r2SCAN with spin–orbit coupling + Boltzmann transport with a constant mean free path predicts that SrAl2Ge2 (space group P-3m1) (r2SCAN structure) (remark: not checked against measurements; its Fermi surface is small, so slight doping could change this greatly; it has a gap, or nearly one, in some functional, so may be no metal) has a three-axis average of the transverse orbital MR at a field-mean free path product of 100 T nm of 4.3 %, a three-axis average of the transverse orbital MR at a field-mean free path product of 1000 T nm of 190 %, a three-axis-averaged longitudinal orbital magnetoresistance at Bλ = 100 T·nm of 1.2 % and a three-axis-averaged longitudinal orbital magnetoresistance at Bλ = 1000 T·nm of 17 %.